| Formula | Symmetry | Functional | Remark | Mixing energy relative to Sn<sub>3</sub>Ge<sub>5</sub> and Si<sub>3</sub>Ge<sub>5</sub> in the Amm2 structure [meV per atom] |
|---|---|---|---|---|
| SnSi5Ge10 | Imm2 | DFT-PBEsol | doubtful: it includes the strain energy of another functional's geometry | 19.92 |